{"compound": "La6Ge3S14", "space_group": "P3, trigonal", "method": "r²SCAN + spin-orbit coupling", "Seebeck coefficient along a at zero doping and T = 900 K [μV/K]": -423, "Seebeck coefficient S_c of the undoped material at 900 K [μV/K]": -368}
{"compound": "AgZnGaS3", "space_group": "Cm, monoclinic", "method": "r²SCAN + spin-orbit coupling", "S (undoped, highest-σ direction, 900 K) [μV/K]": -239, "900 K undoped thermopower along the axis of second-highest σ [μV/K]": -669, "intrinsic thermopower along the third most conductive direction at 900 K [μV/K]": -707}
{"compound": "SmMgIn", "space_group": "P-62m, hexagonal", "method": "HSE06", "300 K thermoelectric power (TEP) without doping [μV/K]": -11, "600 K thermoelectric power (TEP) without doping [μV/K]": -18, "900 K thermoelectric power (TEP) without doping [μV/K]": -21}
{"compound": "ordered CdTe0.75Se0.25", "space_group": "Pmm2, orthorhombic", "method": "r²SCAN + spin-orbit coupling", "remark": "The undoped crystal's own electrons and holes change the coefficient by 10 μV/K or more up to 10¹⁸ per cm³ at 900 K, and the second set's often at heavier doping and lower temperature too. Those values hang on the gap, and on giving electrons and holes the same relaxation time. r2SCAN usually makes a gap too narrow. HSE06 gives these bands a gap of 1.16 eV", "600 K thermoelectric power (TEP) without doping [μV/K]": -500, "900 K thermoelectric power (TEP) without doping [μV/K]": -336}
{"compound": "SnTeSe4", "space_group": "C2/m, monoclinic", "method": "r²SCAN + spin-orbit coupling", "remark": "The undoped crystal's own electrons and holes change the coefficient by 10 μV/K or more up to 10¹⁸ per cm³ at 300 K, up to 10¹⁹ at 600 K and up to 10²⁰ at 900 K, and the second set's often at heavier doping and lower temperature too. Those values, of which some even have their sign reversed, hang on the gap, and on giving electrons and holes the same relaxation time. r2SCAN usually makes a gap too narrow. HSE06 gives these bands a gap of 0.47 eV", "300 K thermoelectric power (TEP) without doping [μV/K]": -56, "600 K thermoelectric power (TEP) without doping [μV/K]": -41, "900 K thermoelectric power (TEP) without doping [μV/K]": -39}
{"compound": "InS", "space_group": "I4/mmm", "method": "HSE06 + spin-orbit coupling", "Seebeck coefficient along a at zero doping and T = 300 K [μV/K]": 768, "Seebeck coefficient along a at zero doping and T = 600 K [μV/K]": 378, "Seebeck coefficient along a at zero doping and T = 900 K [μV/K]": 234, "Seebeck coefficient S_c of the undoped material at 300 K [μV/K]": -742, "Seebeck coefficient S_c of the undoped material at 600 K [μV/K]": -449, "Seebeck coefficient S_c of the undoped material at 900 K [μV/K]": -345}
{"compound": "Ag5VO4F2", "space_group": "Amm2, orthorhombic", "method": "r²SCAN + spin-orbit coupling", "remark": "The undoped crystal's own electrons and holes change the coefficient by 10 μV/K or more up to 10¹⁹ per cm³ at 900 K, and the second set's often at heavier doping and lower temperature too. Those values hang on the gap, and on giving electrons and holes the same relaxation time. r2SCAN usually makes a gap too narrow. HSE06 gives these bands a gap of 1.97 eV", "Seebeck coefficient along a at zero doping and T = 600 K [μV/K]": -103, "Seebeck coefficient along a at zero doping and T = 900 K [μV/K]": -95, "Seebeck coefficient along b at zero doping and T = 600 K [μV/K]": -867, "Seebeck coefficient along b at zero doping and T = 900 K [μV/K]": -612, "Seebeck coefficient S_c of the undoped material at 600 K [μV/K]": -3, "Seebeck coefficient S_c of the undoped material at 900 K [μV/K]": -97}
{"compound": "BaYAgSe3", "space_group": "Cmcm, orthorhombic", "method": "HSE06 + spin-orbit coupling", "900 K thermoelectric power (TEP) without doping [μV/K]": -148}
{"compound": "SrGaSn", "space_group": "P63/mmc", "method": "HSE06 + spin-orbit coupling", "Seebeck coefficient along a at zero doping and T = 300 K [μV/K]": -1, "Seebeck coefficient along a at zero doping and T = 600 K [μV/K]": -10, "Seebeck coefficient along a at zero doping and T = 900 K [μV/K]": -23, "Seebeck coefficient S_c of the undoped material at 300 K [μV/K]": -8, "Seebeck coefficient S_c of the undoped material at 600 K [μV/K]": -21, "Seebeck coefficient S_c of the undoped material at 900 K [μV/K]": -31}
{"compound": "HgSnS", "space_group": "Cmcm, orthorhombic", "method": "HSE06 + spin-orbit coupling", "300 K thermoelectric power (TEP) without doping [μV/K]": -16, "600 K thermoelectric power (TEP) without doping [μV/K]": -18, "900 K thermoelectric power (TEP) without doping [μV/K]": -16}
{"compound": "Cd2ZnO3", "space_group": "Imm2, orthorhombic", "method": "r²SCAN + spin-orbit coupling", "remark": "The undoped crystal's own electrons and holes change the coefficient by 10 μV/K or more up to 10¹⁸ per cm³ at 300 K, up to 10²⁰ at 600 K and up to 10²⁰ at 900 K, and the second set's often at heavier doping and lower temperature too. Those values, of which some even have their sign reversed, hang on the gap, and on giving electrons and holes the same relaxation time. r2SCAN usually makes a gap too narrow. HSE06 gives these bands a gap of 1.25 eV", "Seebeck coefficient S_c of the undoped material at 300 K [μV/K]": -296, "Seebeck coefficient S_c of the undoped material at 600 K [μV/K]": -146, "Seebeck coefficient S_c of the undoped material at 900 K [μV/K]": -107}
{"compound": "Mg2InSbN4", "space_group": "Pmn21, orthorhombic", "method": "r²SCAN + spin-orbit coupling", "900 K thermoelectric power (TEP) without doping [μV/K]": -737}
{"compound": "Ba5Sb4", "space_group": "Cmce, orthorhombic", "method": "HSE06 + spin-orbit coupling", "600 K thermoelectric power (TEP) without doping [μV/K]": 210, "900 K thermoelectric power (TEP) without doping [μV/K]": 109}
{"compound": "Na2CuP", "space_group": "Cmcm, orthorhombic", "method": "r²SCAN + spin-orbit coupling", "remark": "The undoped crystal's own electrons and holes change the coefficient by 10 μV/K or more up to 10¹⁹ per cm³ at 900 K, and the second set's often at heavier doping and lower temperature too. Those values hang on the gap, and on giving electrons and holes the same relaxation time. r2SCAN usually makes a gap too narrow. HSE06 gives these bands a gap of 1.31 eV", "600 K thermoelectric power (TEP) without doping [μV/K]": -358, "900 K thermoelectric power (TEP) without doping [μV/K]": -267}
{"compound": "ZrBeSi", "space_group": "P63/mmc, hexagonal", "method": "HSE06 + spin-orbit coupling", "300 K thermoelectric power (TEP) without doping [μV/K]": -14, "600 K thermoelectric power (TEP) without doping [μV/K]": -16, "900 K thermoelectric power (TEP) without doping [μV/K]": -17}
{"compound": "ordered Ga0.5Al0.5Sb", "space_group": "R3m, rhombohedral", "method": "r²SCAN + spin-orbit coupling", "remark": "The undoped crystal's own electrons and holes change the coefficient by 10 μV/K or more up to 10¹⁸ per cm³ at 600 K and up to 10¹⁹ at 900 K, and the second set's often at heavier doping and lower temperature too. Those values hang on the gap, and on giving electrons and holes the same relaxation time. r2SCAN usually makes a gap too narrow. HSE06 gives these bands a gap of 0.81 eV", "Seebeck coefficient along a at zero doping and T = 300 K [μV/K]": -591, "Seebeck coefficient along a at zero doping and T = 600 K [μV/K]": -304, "Seebeck coefficient along a at zero doping and T = 900 K [μV/K]": -213, "Seebeck coefficient S_c of the undoped material at 300 K [μV/K]": -397, "Seebeck coefficient S_c of the undoped material at 600 K [μV/K]": -140, "Seebeck coefficient S_c of the undoped material at 900 K [μV/K]": -93}